Crystal & Symmetry & System & Theory & Remark & Result \\
\hline
an isolated pair of neutral Cu and Sr atoms & - & lowest electronic state found, positive if the Sr end is positive & scalar-relativistic r2SCAN & - & net electric dipole at a pair distance of 0.6 Å 2.82 D; net electric dipole at a pair distance of 0.7 Å 3.40 D; net electric dipole at a pair distance of 0.8 Å 4.23 D; net electric dipole at a pair distance of 0.9 Å 5.00 D; net electric dipole at a pair distance of 1 Å 5.53 D; net electric dipole at a pair distance of 1.1 Å 5.88 D \\
SiCl2OCH3 adsorbed on Si-terminated NbSi2(10-12) & - & - & RPBE//rev-vdW-DF2 & the same calculation in rev-vdW-DF2 missed its lab check & formation energy with gas-phase CH$_4$, H$_2$O, SiH$_4$, HCl and H$_2$ molecules as reference -1.21 eV \\
Rh & Fm-3m & exchange of a solute Zr atom with a neighboring Rh vacancy, hop length 2.69 Å, hop vector (0, 0.5, 0.5) in units of the lattice vectors a, b, c & RPBE & not checked against measurements & energy barrier E$_b$ 0.81 eV \\
the gas-phase dissociative electron attachment e⁻ + ZrCpCl → ZrCp⁻ + Cl & - & - & ωB97M-V//ωB97X-D3(BJ) & not checked against measurements; spin-contaminated & thermochemical threshold E$_{th}$(0 K) 4.99 eV \\
step in which adsorbed CHCHCCH and adsorbed O react to give adsorbed CHCCHC and adsorbed OH on Ir(211) & - & - & r2SCAN+rVV10//rev-vdW-DF2 & not checked against measurements & Δ$_r$E for separately adsorbed species 0.25 eV \\
isolated neutral Sc–Co diatomic system & - & lowest state found, referenced to the free atoms & scalar-relativistic CCSD(T) & not checked against measurements & two-body interaction energy at 0.2 Å separation 10571.1 eV; two-body interaction energy at 0.25 Å separation 6491.1 eV; two-body interaction energy at 0.3 Å separation 4155.6 eV; two-body interaction energy at 0.35 Å separation 2788.8 eV; two-body interaction energy at 0.4 Å separation 1960.5 eV; two-body interaction energy at 0.45 Å separation 1431.0 eV \\
Si(100)-(2×1):Cl with one Cl on each dimer atom & - & etch step (*Si)2(*SiCl)GeCl + Cl(g) → Ge-Cl-Si, with the radical bridging the two atoms whose bond has parted (Cl• breaking the Ge-Si dimer bond, from the Ge side; Ge in place of the reacting Si atom), 1.18 nm² supercell & HSE06-D3(BJ)//r2SCAN+rVV10 & not checked against measurements; its electronic state is in doubt; other bonds change too; without the halogen atom's spin-orbit coupling & reaction energy relative to the separated reactants -1.38 eV \\
isolated slab with 2 metal-atom layers built from bulk P42/nmc Hf$_{0.5}$Zr$_{0.5}$O$_2$ in the (110) orientation & - & indexed with a = 3.6 Å, b = 3.6 Å, c = 5.2 Å, alternating Hf/Zr planes, unpassivated, symmetry imposed & HSE06 on r2SCAN+rVV10 geometries & not checked against measurements; keeps its phase only while its symmetry is held; the k-mesh can miss a band edge & electron affinity (EA) based on the bulk conduction band edge, averaged over the top and bottom surfaces 3.57 eV \\
N transfer from adsorbed CH$_2$N to the Hf/N-terminated HfN(100) surface to give CH$_2$* and N* & - & - & harmonic transition-state theory on RPBE//rev-vdW-DF2 & the program warned about an electronic state & decadic logarithm of the forward rate coefficient in s⁻¹ at 200 °C -9.0; decadic logarithm of the forward rate coefficient in s⁻¹ at 300 °C -5.5; decadic logarithm of the forward rate coefficient in s⁻¹ at 400 °C -3.0; common logarithm of the rate constant of the back reaction in s⁻¹ per site, at 300 °C and unit coverages 7.0 \\
F on O's site in amorphous In-Ga-Zn oxide (In:Ga:Zn = 4:2:3) & - & at an O site originally bonded to Zn at 2.08 Å, In at 2.11 Å, In at 2.18 Å, In at 2.21 Å & HISS & a learned potential made the glass; not checked against measurements; one site in one model & reaction energy ΔE for V_O (charge 0) + ½F$_2$ → filled site (charge +1) with E$_F$ at the conduction band minimum (negative if favourable) -4.95 eV; reaction energy ΔE for V_O (charge +2) + ½F$_2$ → filled site (charge +1) with E$_F$ at the conduction band minimum (negative if favourable) -5.32 eV \\
O$_2$ molecule at an interstitial site in amorphous InGaZnO with an In:Ga:Zn ratio of 1:4:1 & - & void-adjacent site whose q = 0 configuration is triplet O$_2$ bound end-on to In, O–In = 2.62 Å, distal O not metal-bound & DD-PBE0 & a learned potential made the glass; not checked against measurements, and a related check on crystals missed; one site in one model; includes a lasting rearrangement of the glass & effective U of the defect 0.51 eV \\
m-HfO$_2$ & - & oxygen-site carbon, oxygen site having 3 hafnium neighbours, mean distance 2.08 Å, excess of spin-up over spin-down worth 1 μB at charge +5 and 0 μB at charge +4 & DD-r2SCAN & it has rearranged away from the named sites; one charge is never the lowest (negative U); from an extrapolated curve; such values missed their lab check & relaxation energy in charge state +5, from the equilibrium geometry of charge state +4 2.64 eV \\
isolated neutral Ni–Zr diatomic system & - & lowest state found, referenced to the free atoms & scalar-relativistic ωB97M-V & not checked against measurements & two-body interaction energy at 1.2 Å separation 37.16 eV; two-body interaction energy at 1.3 Å separation 21.60 eV; two-body interaction energy at 1.4 Å separation 12.13 eV; two-body interaction energy at 1.5 Å separation 6.350 eV; two-body interaction energy at 1.6 Å separation 2.903 eV; two-body interaction energy at 1.8 Å separation -0.325 eV \\
substrate-free ZrO$_2$ film with a thickness of 8 cation layers, cut parallel to the (101) plane of the polar Pca21 crystal & - & polar axis [001], coverage of 4 H$_2$O per 37 Å² on each face, with 1 H⁺ per 37 Å² shifted from the positive face to the negative face & r2SCAN+rVV10 & not checked against measurements & interlayer spacing between cation layers 7 and 8 (numbered from the positively polarized surface) 1.811 Å \\
a-SiO$_2$ & - & one Xe atom, at the bottleneck of one simulation cell, within a ring of 7 Si and 7 O, centered 2.07 Å from the nearest atom of the unperturbed glass, shortest contact Xe···O 2.79 Å & rev-vdW-DF2 on r2SCAN+rVV10 geometries & not checked against measurements; a learned potential made the glass & permeation energy barrier ΔE$_{perm}$ (top of the easiest pathway through the glass, with the free gas as zero) 2.71 eV; overall diffusion barrier along the optimal minimum-energy path (MEP) through the glass, referenced to the lowest-energy site 2.77 eV \\
the reaction MoH2(EtCp)2* → MoH(EtCp)2* + H* on Mo(110) & - & - & RPBE//rev-vdW-DF2 & this method puts whole depositions too far uphill & Δ$_r$E for separately adsorbed species 0.01 eV \\
gaseous WO2I2 & - & name: diiododioxotungsten & ωB97M-V//ωB97X-D3(BJ) & - & contribution of iodine 5p atomic orbitals to the molecular orbital that loses an electron on vertical ionization 95 %; contribution of oxygen 2p atomic orbitals to the molecular orbital that loses an electron on vertical ionization 4 %; RMS radius of the vertically ionized orbital 2.6 Å \\
vertical stack of monolayer InSe (top) and polar monolayer α-In$_2$Se$_3$ (bottom) & - & 1×1 on 1×1 supercell, polar layer strained to match, on reversing its polarization from pointing away from InSe to pointing toward it & rev-vdW-DF2 & not checked against measurements & area-normalized energy change 1.08 meV/Å²; change in electrostatic potential difference (top vacuum minus bottom vacuum) 2.176 V; mean electrostatic potential shift Δφ at the atoms of InSe minus that at the atoms of the polar layer 1.032 V \\
amorphous InGaZnO4 of low density (4.75 g/cm³) & - & O atom (bonded to 1 Ga and 2 Zn; 3.41 Å from the defect) at interstitial H (charge +1; as a hydroxyl; nearest metals Ga at 2.5 Å, Ga at 2.7 Å, In at 2.8 Å, Ga at 3.3 Å and Ga at 3.9 Å) & r²SCAN & such values missed their lab check; a learned potential made the glass; includes a lasting rearrangement of the glass & oxygen-17 quadrupolar coupling C_Q 4.59 MHz; η (EFG) 0.46 \\
N on O's site in a stack of amorphous HfO2 between TiN(111) electrodes with 5.2 more O per nm² & - & 1.3 Å from the electrode's outer plane at interface 1, at a site bonded to 1 Hf + 3 Ti, 8.6×10¹³ per cm² & HSE & one site in one model; run without spin & number of electrons transferred from the defect to the electrode (Bader) -0.32; net Bader charge of the N atom -1.81 e \\
bare Ru(0001) & - & TiCl4 adsorbed on a full inhibitor layer of bis(dimethylamino)dimethylsilane (bound by SiMe2(NMe2)2 → SiC6H17N2* + ½ H2; 1.9 per nm²), less one molecule per cell,, 1.57 nm² cell & transition-state theory on r2SCAN+rVV10 & not checked against measurements; with estimated vibrations & Arrhenius E$_{des}$ for intact molecular desorption at 250 °C 3.47 eV; log10(ν$_{des}$ / s⁻¹) for desorption of the intact molecule at 250 °C 17.5; base-10 logarithm of the rate constant for desorption of the intact molecule in s⁻¹ at 150 °C -23.8; base-10 logarithm of the rate constant for desorption of the intact molecule in s⁻¹ at 250 °C -15.9; base-10 logarithm of the rate constant for desorption of the intact molecule in s⁻¹ at 350 °C -10.5 \\
atomic F adsorbed on 4H-SiC(000-1), with one H on each top C atom & - & 1.02 adsorbates per nm² & ωB97M-V//r2SCAN+rVV10 & not checked against measurements; a bond of the surface opens & electronic adsorption energy ΔE$_{ads}$, exothermic negative -2.65 eV; adsorption energy relative to ½ F$_2$ -1.83 eV \\
conversion of HBr and Ga(OH)$_2$(NH$_2$)(H$_2$O) to NH$_3$ and GaBr(OH)$_2$(H$_2$O) in an aqueous medium & - & undissociated species, c = 1 mol/L, pure H2O as implicit solvent only & r2SCAN-D4/SMD//B3LYP-D4 & checked against only a few measurements & reaction free energy at 25 °C -31.4 kJ mol⁻¹ \\
Cl substituting for Si at the (131) twin boundary in C54 TiSi2 & - & 2.74 solute atoms per nm², with a the shortest axis and c the longest & r2SCAN + Landauer transport & this method missed its lab check on pure metals' clean boundaries; may not be converged & ΔRA relative to the clean boundary -0.070 fΩ m²; RA product 1.87 fΩ m²; mean electron reflectance 53.8 %; Landauer conductance per unit cross-sectional area 0.2880 ×10¹⁵ S/m² \\
adsorbate-free W (110) facet & - & Cl atom (in Cl2MoO; bonded to Mo, and to 2 W of the surface) of the adsorbed product of the step MoO2Cl2 → MoOCl2* + O*, adsorbate coverage of 0.88 per nm² & r2SCAN on r2SCAN+rVV10 geometries & the product may have lower forms & Bader atomic charge q(Cl) in the electronic ground state -0.62 e; Bader charge on Cl in the core-hole state, including the charge of the hole -0.10 e; change in adsorbate Bader electron population from the ground state to the core-hole state (overestimates electron transfer) 0.63 \\
B1 MgO & - & magnesium-site tin, in the q = 0 charge state & r²SCAN & such values missed their lab check, which had only other elements; the frozen core may make Mg's shifts 10 to 20% too large & ΔE$_B$(Mg 2p) relative to the perfect crystal (initial state, mean of 9 atoms 3.0 Å from the defect centre) 0.15 eV; ΔE$_B$(Mg 2p) relative to the perfect crystal (initial state, mean of 6 atoms 4.3 Å from the defect centre) -0.23 eV \\
La$_2$B$_3$Br & P-6m2 & r2SCAN-relaxed structure & HSE & - & areal ballistic conductance for transport normal to the (0001) plane 0.144 ×10¹⁵ S/m²; areal ballistic conductance for transport normal to the (10-10) plane 0.161 ×10¹⁵ S/m²; areal ballistic conductance for transport normal to the (11-20) plane 0.160 ×10¹⁵ S/m²; areal ballistic conductance for transport normal to the (10-11) plane 0.165 ×10¹⁵ S/m² \\
a bilayer of WSSe (Se-W-S from the bottom) on WSSe (S-W-Se from the bottom) in AbA BcB stacking & - & sites lettered from the bottom, anions in capitals, in an applied vertical field D/ε0, positive upward, atoms held fixed, steps are vacuum above minus below, without the applied field's own drop & HSE06 on r2SCAN+rVV10 geometries & not checked against measurements & potential step under an external out-of-plane electric field of -2 V/nm -2139.7 mV; potential step under an external out-of-plane electric field of 0 V/nm -33.1 mV; potential step under an external out-of-plane electric field of 2 V/nm 2073.3 mV \\
gaseous SiEt(NMe2)2 & - & name: bis(dimethylamido)(ethyl)silicon & ωB97M-V//ωB97X-D3(BJ) & - & contribution of silicon 3p atomic orbitals to the molecular orbital that loses an electron on vertical ionization 45 %; contribution of nitrogen 2p atomic orbitals to the molecular orbital that loses an electron on vertical ionization 20 %; contribution of silicon 3s atomic orbitals to the molecular orbital that loses an electron on vertical ionization 14 %; contribution of carbon 2p atomic orbitals to the molecular orbital that loses an electron on vertical ionization 10 %; contribution of hydrogen 1s atomic orbitals to the molecular orbital that loses an electron on vertical ionization 5 %; RMS radius of the vertically ionized orbital 1.9 Å \\
one Se atom on free-standing graphene with a six-atom hole (one ring) whose 6 rim atoms are replaced by N & - & - & rev-vdW-DF2 on r2SCAN+rVV10 geometries & barely checked against measurements & BE at the most stable site (vs. gas-phase atom, positive if bound) 2.16 eV \\
Sc-substituted wurtzite GaN (33.3% cation-site substitution) & - & (0001) film, +3% biaxial strain, one Ga$_{32}$Sc$_{16}$N$_{48}$ SQS & HSE06 on r2SCAN+rVV10 geometries & this method missed its lab check & calculated band gap (counting any defect levels) 3.25 eV \\
Cu(111) surface, no adsorbates or surface termination groups & - & reaction B2H6 → H* + B2H5* (dissociative adsorption), 0.88 nm² supercell & transition-state theory on RPBE//r2SCAN+rVV10 & r2SCAN+rVV10 missed its lab check on barriers & lg(r/s⁻¹) per free surface site, gas → TS, 1 Torr, 100 °C -11.1; lg(r/s⁻¹) per free surface site, gas → TS, 1 Torr, 200 °C -8.4; lg(r/s⁻¹) per free surface site, gas → TS, 1 Torr, 300 °C -6.5; lg(r/s⁻¹) per free surface site, gas → TS, 1 Torr, 400 °C -5.2 \\